{"formula": "amorphous InGaZnO4 (cooled at 270 K/ps)", "case": "O atom (neighbours Ga at 1.78 Å (which has 3 O), Ga at 1.90 Å (4 O), In at 2.26 Å (5 O); 2.83 Å from the defect) at an O vacancy (charge +2; the missing O was bonded to 1 In, 1 Ga and 2 Zn; nearest metals In at 2.2 Å, Ga at 2.4 Å, Zn at 2.4 Å, Zn at 2.5 Å and In at 3.6 Å)", "xc": "LAK on r2SCAN geometries", "remark": "such values missed their lab check; a learned potential made the glass", "quadrupole coupling C_Q of ¹⁷O [MHz]": 6.20, "field-gradient asymmetry η": 0.64}
{"formula": "alpha-quartz O2Si", "sg": "No. 154", "case": "tellurium atom occupying an oxygen lattice site, charge state 0", "xc": "DFT (r2SCAN)", "Bader charge of Si (mean over 2 atoms 2.4 Å from the defect's centre) [e]": 2.92, "Bader charge of O (one atom 3.0 Å from the defect's centre) [e]": -1.63, "Bader charge of O (mean over 2 atoms 3.1 Å from the defect's centre) [e]": -1.63, "Bader charge of O (mean over 3 atoms 3.2 Å from the defect's centre) [e]": -1.62, "Bader charge of O (mean over 3 atoms 3.3 Å from the defect's centre) [e]": -1.62, "Bader charge of Si (one atom 3.3 Å from the defect's centre) [e]": 3.23}